{"formula": "ordered Zr0.5Ti0.5N (110) surface", "sg": "P4/mmm, tetragonal", "case": "d_slab = 8.9 Å", "xc": "PBE", "surface energy [J/m2]": 1.24}
{"formula": "Zn3SSeTe", "sg": "P3m1, trigonal", "case": "neutral V_Te, 24-atom host supercell", "xc": "PBE", "mean outward shift of the defect site's first shell of neighbours [Å]": -0.273, "largest shift of a host atom [Å]": 0.566}
{"formula": "titanium palladium silicide TiPdSi2", "sg": "P21/m, monoclinic", "case": "(001) facet, d_slab = 13.7 Å", "xc": "PBEsol", "density of states within about 0.2 eV of the Fermi level [states/eV per atom]": 0.556}
{"formula": "ordered Mg0.5Hg0.25Zn0.25O", "sg": "Amm2, orthorhombic", "case": "neutral V_Zn, 32-atom host supercell", "xc": "r²SCAN+rVV10", "calculated widest gap near the Fermi level [eV]": 1.181, "calculated gap between filled and empty levels [eV]": 0.155}